1. Be2PN3 [Cmc21]: r2SCAN hydrostatic piezoelectric coefficient d<sub>h</sub> 0.1 pC/N, algebraically smallest principal piezoelectric strain constant under a polar-axis field -0.1 pC/N, largest shear piezoelectric strain constant 1.1 pC/N, largest squared coupling factor of the thickness-shear mode 0.3 %
2. cubic Pb<sub>2</sub>ScSbO<sub>6</sub>(111) surface [Pa-3, no. 205]: r2SCAN (remark: perhaps lowered by a distortion) E<sub>surf</sub> 1.12 J m-2
3. monoclinic Ti<sub>3</sub>Sn<sub>11</sub>O<sub>7</sub> [P2<sub>1</sub>, no. 4]: r2SCAN B<sub>0</sub> 54 GPa
4. rhombohedral Hf<sub>2</sub>AsTe<sub>2</sub> [R-3m, no. 166]: r2SCAN+rVV10 modulus of rigidity 28 GPa, Young modulus 70 GPa
5. low-temperature LaIr<sub>2</sub>Si<sub>2</sub>(105) surface: r2SCAN E<sub>surf</sub> 1.63 J m-2
6. tetragonal LiGa<sub>2</sub>Ge<sub>2</sub> [I-42d, no. 122]: r2SCAN with the coupling to phonons Sommerfeld constant γ from r2SCAN 6.00 mJ/(mol K²)
7. monoclinic Al<sub>2</sub>GeO<sub>5</sub> [C2/c, no. 15]: HSE06 magnetic moment per atom 0.00 μB/atom
8. rhombohedral ScHfIrPtSb<sub>2</sub> [R3m, no. 160]: r2SCAN+rVV10 ρ 11.32 g cm⁻³, energy relative to the most stable decomposition products 7 meV atom⁻¹, cohesion energy 6.19 eV per atom